Simulation summary

When the reaction MoCp2H2 → C10H11Mo* + H* (by C-H scission; MoCp2H2 = bis(cyclopentadienyl)dihydridomolybdenum) at a full inhibitor layer of butanethiol (bound by BuSH → C4H9S* + ½ H2; 6.1 per nm²), less one molecule per cell, on bare W(110) (1.48 nm² cell, gas at 10 Pa) is calculated with transition-state theory on r²SCAN+rVV10 (remark: not checked against measurements; an unconfirmed saddle; the inhibitors move aside, over an unknown barrier; the reference layer relaxed to a lower form; with estimated vibrations), the activation energy for reaction out of the adsorbed state from the Arrhenius equation at 250 °C is 0.88 eV, the log10 A (s⁻¹), reaction from the adsorbed state, 250 °C is 12.2, the log10(k/s⁻¹) from the adsorbed state at 250 °C is 3.8, the base-10 logarithm of the reverse rate coefficient in s⁻¹ at 250 °C is 7.3 and the log10 of the fraction of impinging molecules that react at 250 °C is -8.9.
When the reaction O-H* + ZrCl4 → O-ZrCl3* + HCl at a full inhibitor layer of (dimethylamino)trimethylsilane (bound by SiMe3(NMe2) + H* → SiC3H9* + C2H7N; 2.5 per nm²) on a-HfO₂ with an OH site density of 6.7 sites/nm² (1.19 nm² surface unit cell, gas-phase pressure of 10 Pa) is calculated with transition-state theory on r²SCAN+rVV10 (remark: not checked against measurements; one patch of a glass that a learned potential made; with estimated vibrations), the activation energy for reaction out of the adsorbed state from the Arrhenius equation at 250 °C is 0.91 eV, the log10 A (s⁻¹), reaction from the adsorbed state, 250 °C is 13.1, the log10(k/s⁻¹) from the adsorbed state at 250 °C is 4.3, the base-10 logarithm of the reverse rate coefficient in s⁻¹ at 250 °C is 10.2 and the log10 of the fraction of impinging molecules that react at 250 °C is -3.0.
When the reaction Ru(EtCp)(NC4H4) → C11H12NRu* + H* (by C-H scission, on the surface's metal atoms; Ru(EtCp)(NC4H4) = (ethylcyclopentadienyl)(pyrrolyl)ruthenium) at a full inhibitor layer of bis(dimethylamino)dimethylsilane (bound by SiMe2(NMe2)2 → SiC4H12N* + C2H6N*; 1.1 per nm²), less one molecule per cell, on clean TiN (100) facet (1.78 nm² surface unit cell, gas-phase pressure of 10 Pa) is calculated with transition-state theory on r²SCAN+rVV10 (remark: not checked against measurements; with estimated vibrations), the activation energy for reaction out of the adsorbed state from the Arrhenius equation at 250 °C is 1.82 eV, the log10 A (s⁻¹), reaction from the adsorbed state, 250 °C is 13.1, the log10(k/s⁻¹) from the adsorbed state at 250 °C is -4.4 and the log10 of the fraction of impinging molecules that react at 250 °C is 0.0.
When the reaction C6H6N* + H2 → aniline + H* at a full inhibitor layer of aniline (bound by aniline + OH* → C6H6N* + H2O; 2.7 per nm²) on amorphous MoO₃ with 4.1 × 10¹⁴ OH/cm² (model of Mo native oxide) (1.46 nm² surface unit cell, gas-phase pressure of 10 Pa) is calculated with transition-state theory on rev-vdW-DF2//r²SCAN+rVV10 (remark: r2SCAN+rVV10 missed its lab check on layers' densities and losses; a lower path may exist; a structure isn't fully relaxed; one patch of a glass that a learned potential made), the activation energy for reaction out of the adsorbed state from the Arrhenius equation at 250 °C is 1.82 eV, the log10(k/s⁻¹) from the adsorbed state at 250 °C is -7.8, the base-10 logarithm of the reverse rate coefficient in s⁻¹ at 250 °C is 2.0 and the log10 of the fraction of impinging molecules that react at 250 °C is -20.1.
When the reaction O-H* + Ru(EtCp)2 → O-Ru(EtCp)* + EtCpH (Ru(EtCp)2 = bis(ethylcyclopentadienyl)ruthenium) on hydroxylated rutile SnO2(110), with 4.7 terminal OH and 4.7 bridging OH per nm² (1.29 nm² cell, gas at 10 Pa) is calculated with transition-state theory on rev-vdW-DF2//r²SCAN+rVV10 (remark: this method missed its lab check on sticking probabilities; an electron probably moves on adsorption; sensitive to the slab's thickness), the activation energy for reaction out of the adsorbed state from the Arrhenius equation at 250 °C is 1.95 eV and the log10(k/s⁻¹) from the adsorbed state at 250 °C is -5.3.
We ran transition-state theory on optB88-vdW//r²SCAN+rVV10 on the reaction Hf(NMe2)4 → C8H23HfN4* + H* (by C-H scission; Hf(NMe2)4 = tetrakis(dimethylamido)hafnium) at a full inhibitor layer of butyltrihydroxysilane (bound by Si(nBu)(OH)3 → SiC4H11O3* + ½ H2; 5.4 per nm²), less one molecule per cell, on clean Cu(111) surface (1.48 nm² surface unit cell, gas-phase pressure of 10 Pa) (remark: not checked against measurements; from a constrained structure, not a true saddle; the inhibitors move aside, over an unknown barrier; the reference layer relaxed to a lower form; with estimated vibrations) and found that its activation energy for reaction out of the adsorbed state from the Arrhenius equation at 250 °C is 3.12 eV, its log10(k/s⁻¹) from the adsorbed state at 250 °C is -20.2 and its log10 of the fraction of impinging molecules that react at 250 °C is -32.6.
When the reaction Ru(tmm)(CO)3 → RuC7H6O3* (in which the surface's O-H bond parts; Ru(tmm)(CO)3 = tricarbonyl(trimethylenemethane)ruthenium) at a full inhibitor layer of butanethiol (bound by BuSH + OH* → C4H9S* + H2O; 5.8 per nm²) on La₂O₃(0001) (hexagonal, hydroxylated, 10.0 OH/nm²) (1.20 nm² surface unit cell, gas-phase pressure of 10 Pa) is calculated with transition-state theory on r²SCAN+rVV10 (remark: not checked against measurements; from a constrained structure, not a true saddle; the slab has a lower form; the surface has many forms, and lower ones may exist; with estimated vibrations), the activation energy for reaction out of the adsorbed state from the Arrhenius equation at 250 °C is 5.55 eV, the log10 A (s⁻¹), reaction from the adsorbed state, 250 °C is 12.3, the log10(k/s⁻¹) from the adsorbed state at 250 °C is -41.2 and the log10 of the fraction of impinging molecules that react at 250 °C is -56.3.
When the reaction O-H* + HfCl4 → O-HfCl3* + HCl at a full inhibitor layer of benzoic acid (bound by PhCOOH + OH* → C7H5O2* + H2O; 3.4 per nm²), less one molecule per cell, on amorphous SiO2 with 4.1 OH per nm² (1.45 nm² cell, gas at 10 Pa) is calculated with transition-state theory on r²SCAN+rVV10 (remark: not checked against measurements; one patch of a glass that a learned potential made; the slab has a lower form; with estimated vibrations), the activation energy for reaction out of the adsorbed state from the Arrhenius equation at 250 °C is 1.10 eV, the log10 A (s⁻¹), reaction from the adsorbed state, 250 °C is 13.1, the log10(k/s⁻¹) from the adsorbed state at 250 °C is 2.5, the base-10 logarithm of the reverse rate coefficient in s⁻¹ at 250 °C is 12.2 and the log10 of the fraction of impinging molecules that react at 250 °C is -0.7.
When the reaction O-H* + HfCl4 → O-HfCl3* + HCl at a full inhibitor layer of trimethoxy(propyl)silane (bound by Si(nPr)(OMe)3 + H* → SiC5H13O2* + CH4O; 2.0 per nm²) on a-WO₃ with 4.1 OH/nm² (W native oxide model) (1.46 nm² surface unit cell, gas-phase pressure of 10 Pa) is calculated with transition-state theory on HSE06-D3(BJ)//r²SCAN+rVV10 (remark: not checked against measurements; a higher saddle may lie on the way; an unconfirmed saddle; one patch of a glass that a learned potential made; with estimated vibrations), the activation energy for reaction out of the adsorbed state from the Arrhenius equation at 250 °C is 1.21 eV, the log10(k/s⁻¹) from the adsorbed state at 250 °C is 1.4, the base-10 logarithm of the reverse rate coefficient in s⁻¹ at 250 °C is 3.9 and the log10 of the fraction of impinging molecules that react at 250 °C is -7.6.
We ran transition-state theory on r²SCAN+rVV10 on the reaction Ir(acac)3 → C15H20IrO6* + H* (by C-H scission; Ir(acac)3 = tris(acetylacetonato)iridium) on clean Ru(0001) surface (1.57 nm² surface unit cell, gas-phase pressure of 10 Pa) (remark: this method missed its lab check on sticking probabilities; crowded by its periodic images; the adsorbed molecule has a nearly broken bond) and found that its activation energy for reaction out of the adsorbed state from the Arrhenius equation at 250 °C is 1.19 eV, its log10 A (s⁻¹), reaction from the adsorbed state, 250 °C is 13.2 and its log10(k/s⁻¹) from the adsorbed state at 250 °C is 1.8.
We ran transition-state theory on ωB97M-V//r²SCAN+rVV10 on the reaction [C6H6N]H* + Hf(NMe2)4 → [C6H6N]Hf(NMe2)3* + HNMe2 (Hf(NMe2)4 = tetrakis(dimethylamido)hafnium) at a full inhibitor layer of aniline (bound by aniline → aniline*; 0.9 per nm²) on non-crystalline Al₂O₃ with an areal fluorine density of 7.2 atoms nm⁻² (1.11 nm² surface unit cell, gas-phase pressure of 10 Pa) (remark: not checked against measurements; an unconfirmed saddle; one patch of a glass that a learned potential made; the slab has a lower form; with estimated vibrations) and found that its activation energy for reaction out of the adsorbed state from the Arrhenius equation at 250 °C is 0.84 eV, its log10(k/s⁻¹) from the adsorbed state at 250 °C is 5.0, its base-10 logarithm of the reverse rate coefficient in s⁻¹ at 250 °C is 5.3 and its log10 of the fraction of impinging molecules that react at 250 °C is -0.2.
When the reaction N-H* + SiMe3(NMe2) → N-SiMe3* + HNMe2 (SiMe3(NMe2) = (dimethylamino)trimethylsilane) on theta-TaN(0001), NH-terminated, with NH filling all sites of the next N layer (0.89 nm² surface unit cell, gas-phase pressure of 10 Pa) is calculated with transition-state theory on rev-vdW-DF2//r²SCAN+rVV10 (remark: this method missed its lab check on sticking probabilities; a structure isn't fully relaxed; its electronic state is in doubt), the activation energy for reaction out of the adsorbed state from the Arrhenius equation at 250 °C is 2.92 eV, the log10(k/s⁻¹) from the adsorbed state at 250 °C is -18.5, the base-10 logarithm of the reverse rate coefficient in s⁻¹ at 250 °C is -17.2 and the log10 of the fraction of impinging molecules that react at 250 °C is -31.4.
We ran transition-state theory on rev-vdW-DF2//r²SCAN+rVV10 on the reaction SnCl4 → SnCl3* + Cl* (opening one of the surface's Si-Si bonds) on Si(100)-(2×1), with one Cl on each dimer atom (1.18 nm² cell, gas at 10 Pa) (remark: this method missed its lab check on sticking probabilities; an approximate top, which may be no true saddle; its electronic state is in doubt; with estimated vibrations) and found that its activation energy for reaction out of the adsorbed state from the Arrhenius equation at 250 °C is 1.77 eV, its log10(k/s⁻¹) from the adsorbed state at 250 °C is -4.3, its base-10 logarithm of the reverse rate coefficient in s⁻¹ at 250 °C is 9.4 and its log₁₀ of the forward reaction rate per surface site (s⁻¹) at 250 °C, back reaction ignored is -14.4.
We ran transition-state theory on optB88-vdW//r²SCAN+rVV10 on the reaction O-H* + Zr(NMe2)4 → O-Zr(NMe2)3* + HNMe2 (Zr(NMe2)4 = tetrakis(dimethylamido)zirconium) at a full inhibitor layer of acetylacetone (enol) (bound by Hacac + OH* → C5H7O2* + H2O; 3.0 per nm²) on hydroxylated m-ZrO₂(1̄11) with 4.5 bridging OH/nm² (1.33 nm² surface unit cell, gas-phase pressure of 10 Pa) (remark: not checked against measurements; the inhibitors move aside, over an unknown barrier; with estimated vibrations) and found that its activation energy for reaction out of the adsorbed state from the Arrhenius equation at 250 °C is 2.65 eV, its log10(k/s⁻¹) from the adsorbed state at 250 °C is -18.7 and its log10 of the fraction of impinging molecules that react at 250 °C is -31.2.
When the reaction O-H* + Ru(PhEt)(Et-chd) → O-Ru(PhEt)(Et-chd·H)* (Ru(PhEt)(Et-chd) = (1-ethyl-1,4-cyclohexadiene)(ethylbenzene)ruthenium) on 4H-SiC(0001) slab with every top-layer silicon atom terminated by one OH group (0.98 nm² surface unit cell, gas-phase pressure of 10 Pa) is calculated with transition-state theory on r²SCAN+rVV10 (remark: this method missed its lab check on sticking probabilities; a lower path may exist; crowded by its periodic images; on the hexagonally stacked one of this polytype's two terraces), the activation energy for reaction out of the adsorbed state from the Arrhenius equation at 250 °C is 1.89 eV, the log10 A (s⁻¹), reaction from the adsorbed state, 250 °C is 12.8, the log10(k/s⁻¹) from the adsorbed state at 250 °C is -5.4, the base-10 logarithm of the reverse rate coefficient in s⁻¹ at 250 °C is 8.2 and the log₁₀ of the forward reaction rate per surface site (s⁻¹) at 250 °C, back reaction ignored is -11.7.
When the reaction [C5H7O2]* + Mo(C6H6)2 → [C5H7O2]Mo(C6H6)* + C6H6 at a full inhibitor layer of acetylacetone (enol) (bound by Hacac + NH2* → C5H7O2* + NH3; 3.4 per nm²), less one molecule per cell, on amorphous Si₃N₄ with 4.3 NH₂ and 4.3 NH per 100 Å² of surface (1.16 nm² surface unit cell, gas-phase pressure of 10 Pa) is calculated with transition-state theory on optB88-vdW//r²SCAN+rVV10 (remark: not checked against measurements; from a constrained structure, not a true saddle; its edge-sharing tetrahedra may be unusually reactive; one patch of a glass that a learned potential made; the slab has a lower form; with estimated vibrations), the activation energy for reaction out of the adsorbed state from the Arrhenius equation at 250 °C is 1.19 eV and the log10(k/s⁻¹) from the adsorbed state at 250 °C is 0.7.
We ran transition-state theory on optB88-vdW//r²SCAN+rVV10 on the reaction O-H* + Hf(NMe2)4 → O-Hf(NMe2)3* + HNMe2 (Hf(NMe2)4 = tetrakis(dimethylamido)hafnium) at a full inhibitor layer of acetylacetone (enol) (bound by Hacac + OH* → C5H7O2* + H2O; 2.5 per nm²), less one molecule per cell, on disordered RuO₂/Ru(0001) with 3.8 OH nm⁻², a stand-in for ruthenium's native oxide (1.57 nm² surface unit cell, gas-phase pressure of 10 Pa) (remark: not checked against measurements; an unconfirmed saddle; its electronic state is in doubt; one patch of a glass that a learned potential made; other bonds change too; with estimated vibrations) and found that its activation energy for reaction out of the adsorbed state from the Arrhenius equation at 250 °C is 0.19 eV, its log10(k/s⁻¹) from the adsorbed state at 250 °C is 8.2, its base-10 logarithm of the reverse rate coefficient in s⁻¹ at 250 °C is 1.1 and its log10 of the fraction of impinging molecules that react at 250 °C is 0.0.
We ran transition-state theory on optB88-vdW//r²SCAN+rVV10 on the reaction [C6H12BO2]* + MoCl5 → Cl* + [C6H12BO2]MoCl4* at a full inhibitor layer of pinacolborane (bound by HBpin → BC6H12O2* + ½ H2; 2.6 per nm²) on bare Mo(110) (1.54 nm² cell, gas at 10 Pa) (remark: not checked against measurements; each molecule is taken to wait as the bound ion; from a constrained structure, not a true saddle; the adsorbed precursor is ionized, so this holds only at about one per cell; the top is only an upper limit; the top may be a constrained point on the way into the layer; with estimated vibrations) and found that its activation energy for reaction out of the adsorbed state from the Arrhenius equation at 400 °C is 1.44 eV and its log10(k/s⁻¹) from the adsorbed state at 400 °C is 1.6.